{"compound": "Ba1 Mn3 O12 V4", "space_group": "P1", "method": "PBE+U", "a-axis lattice constant [angstrom]": 6.553, "cell parameter along the b axis [angstrom]": 6.609, "c-axis length [angstrom]": 6.613}